DFT results

Q: What does r²SCAN+U+rVV10 give for MoNaCl6 in #84?
A: The mean atomic volume is 25.2 Å³ per atom.

Q: What does DFT-r2SCAN give for Al6RuGe2 in #189?
A: The minimum ruthenium–aluminum bond distance d_min is 2.52 Å and the minimum aluminum–germanium bond distance d_min is 2.58 Å.